Task: estimate the r2SCAN-D4//ωB97X-D3(BJ) result for the gas-phase dissociative electron attachment e⁻ + Ir(Me-amd)(CO) → Ir(CO)⁻ + Me-amd (Me-amd: N,N'-dimethylacetamidinato) (remark: not checked against measurements).
Answer: thermochemical threshold energy at 0 K 2.21 eV

Q: What does ωB97M-V//ωB97X-D3(BJ) give for the gas-phase DEA channel Si(NC4H8) + e⁻ → Si⁻ + NC4H8 (ligand: pyrrolidino) (remark: not checked against measurements)?
A: The thermochemical threshold energy at 0 K is 2.60 eV.